Calculated properties

methylated amorphous SiO2 (a model of SiOCH), with 2.8 Si-CH3 and 1.4 OH per nm², reaction [C2H3O2]* + Ru(acac)2(CO)2 → [C2H3O2]Ru(acac)2(CO)* + CO (Ru(acac)2(CO)2 = bis(acetylacetonato)dicarbonylruthenium) at a full inhibitor layer of acetic acid (bound by AcOH + OH* → C2H3O2* + H2O; 0.7 per nm²), 1.45 nm² cell, gas at 10 Pa by transition-state theory on HSE06-D3(BJ)//r²SCAN+rVV10 (remark: not checked against measurements; crowded by its periodic images; one patch of a glass that a learned potential made; the slab may have a lower form; with estimated vibrations) -> log10 of the net rate per site in s⁻¹ at 150 °C, ignoring competing reactions -24.5, log10 of the net rate per site in s⁻¹ at 250 °C, ignoring competing reactions -20.4, log10 of the net rate per site in s⁻¹ at 350 °C, ignoring competing reactions -17.7
NH/TiN(111) (1 ML, adsorbed at the next-layer N sites), (cyclopentadienyl)tris(dimethylamido)hafnium adsorbed, 0.93 nm² periodic slab model by transition-state theory on rev-vdW-DF2//r²SCAN+rVV10 (remark: not checked against measurements) -> activation energy for molecular desorption from the Arrhenius equation at 250 °C 0.68 eV, log10 of the molecular desorption rate constant in s⁻¹ at 150 °C 11.1, log10 of the molecular desorption rate constant in s⁻¹ at 250 °C 12.7
Ru(0001) (clean surface), bis(ethylcyclopentadienyl)ruthenium adsorbed on a full inhibitor layer of butyl(dimethylamino)dimethylsilane (bound by SiMe2(nBu)(NMe2) → SiC8H20N* + ½ H2; 1.9 per nm²), 1.57 nm² periodic slab model by r²SCAN+rVV10 -> smallest adsorbate–inhibitor H–H separation 2.09 Å, elevation of the precursor's Ru above the highest non-hydrogen atom of the undisturbed layer 0.4 Å, adsorbate net charge from Bader analysis 0.00 e
non-crystalline HfO2 with 6.7 surface OH groups per square nanometer, reaction [C5H7O2]* + Hf(NO3)4 → NO3* + [C5H7O2]Hf(NO3)3* at a full inhibitor layer of acetylacetone (enol) (bound by Hacac + OH* → C5H7O2* + H2O; 3.3 per nm²), 1.19 nm² periodic slab model by rev-vdW-DF2//r²SCAN+rVV10 (remark: not checked against measurements; one patch of a glass that a learned potential made) -> reaction energy to the adsorbed products, relative to the separated reactants -0.69 eV
bare Cu(111), reaction Ru(chd)(CO)3 → Ru(chd)(CO)2* + CO* (Ru(chd)(CO)3 = tricarbonyl(1,3-cyclohexadiene)ruthenium) at a full inhibitor layer of acetic acid (bound by AcOH → C2H3O2* + ½ H2; 6.7 per nm²), less one molecule per cell,, 1.48 nm² cell, gas at 10 Pa by transition-state theory on r²SCAN+rVV10 (remark: not checked against measurements; an unconfirmed saddle; the product can fall back, so it assumes a further step that takes 1 s; with estimated vibrations) -> log10 of the net rate per site in s⁻¹ at 150 °C, ignoring competing reactions -15.8, log10 of the net rate per site in s⁻¹ at 250 °C, ignoring competing reactions -15.5, log10 of the net rate per site in s⁻¹ at 350 °C, ignoring competing reactions -15.3
bare W(110), reaction C7H18NSi* + H2O → SiMe3(NEt2) + OH* at a full inhibitor layer of (diethylamino)trimethylsilane (bound by SiMe3(NEt2) → SiC7H18N* + ½ H2; 2.0 per nm²), 1.48 nm² cell, gas at 10 Pa by transition-state theory on rev-vdW-DF2//r²SCAN+rVV10 (remark: r2SCAN+rVV10 missed its lab check on layers' densities and losses) -> Arrhenius activation energy of the reaction from the adsorbed state at 250 °C 0.95 eV, log10 of the surface reaction rate constant relative to the adsorbed state, k in s⁻¹, T = 250 °C 3.9, log kb (base 10, backward reaction, s⁻¹) at 250 °C -4.4, Arrhenius activation energy of the gaseous product's desorption step, 250 °C 0.66 eV, log10 k in s⁻¹ for the product desorption step at 250 °C 11.7, lg of the reactive collision probability at the surface at 250 °C -10.6